DFT results

SrB4O7 [Pmn21, #31] by r²SCAN => average Sr Bader charge 1.69 e, average B Bader charge 2.44 e, average O Bader charge -1.63 e
Na3PdAs3 [C2/m, #12] by r²SCAN => average Na Bader charge 0.82 e, average Pd Bader charge -0.37 e, average As Bader charge -0.70 e